- SiO2 on Si(111), Si atom (bonded to 4 Si at 2.36 Å; 8.0 Å into the Si from the interface) in a stack: DFT-HSE06 (remark: one small model of the interface) net charge on Si from ground-state IAO population analysis 0.00 e